First-principles data

trigonal Si$_2$CGe (11-20) (P3m1), 5.2 Å film by PBE => work function Φ 4.7 eV
rhombohedral HfZrC$_2$ (10-10) (R-3m), 4.7 Å film by PBEsol => work function Φ 3.9 eV
trigonal Ge$_3$Si$_2$C$_3$ (11-20) (P3m1), 6.6 Å film by PBE (remark: doubtful) => work function Φ 4.4 eV
orthorhombic NiGe (Pnma), (010) surface, 3.5 Å film by LDA => work function Φ 4.8 eV
FeB-type TiSi (001), 5.0 Å film by PBE => work function Φ 4.2 eV
hexagonal HfMoN$_2$ (11-20) (P-6m2), 8.8 Å film by revPBE => work function Φ 3.5 eV
Te (P3121), (0001) surface, 4.0 Å film by LDA => work function Φ 4.3 eV; vs lab value: Te (A8, P3121): work function = 4.76 eV (photoelectric)
trigonal TlGaSeTe (P-3m1), ultrathin sheet, 2 layers by LDA => work function Φ 4.9 eV
orthorhombic TiNbSi$_4$ (110) (F222), 4.2 Å film by LDA => work function Φ 4.4 eV
rhombohedral Ca$_2$P (10-11) (R-3m), 10.6 Å film by r2SCAN => work function Φ 2.5 eV
VReSi4, (100)-oriented film, ~8 Å thick ({001} of the parent tetragonal lattice), outermost Si replaced by Sn by r2SCAN => work function Φ 4.8 eV
Hf$_3$S$_2$Se$_2$Te$_2$, neutral Vac$_{\mathrm{Te}}$ in a sheet, 27-atom cell by RPBE (remark: doubtful) => work function Φ 4.5 eV